Computed values

Compound	Space group	Case	Theory	Remark	Result
GaZn<sub>3</sub>AlSe<sub>6</sub>	R3m, rhombohedral	-	HSE06+D3(BJ)	-	calculated band gap 0.47 eV
MgNbIrZn	F-43m	-	SevenNet-0 (machine-learned potential)	without LO-TO splitting	top optical phonon 247 cm-1
BiSbO3	Pna21	-	r²SCAN+D4	doubtful: it includes the strain energy of another functional's geometry	energy of formation -1.39 eV/atom
ordered Ta<sub>0.5</sub>Nb<sub>0.5</sub>W<sub>0.5</sub>Mo<sub>0.5</sub>	I4/mmm, tetragonal	-1.5% (001) biaxial strain	HSE	without LO-TO splitting	top optical phonon 267 cm-1